DFT results

HSE06 gives Ba₂Bi₂LiAgS₂Se₄ [#38] (remark: doubtful: it includes the strain energy of another functional's geometry) an alloy formation enthalpy from the Cmcm parent compounds BaBiLiSSe₂ and BaBiAgSSe₂ of -1.772 meV per atom.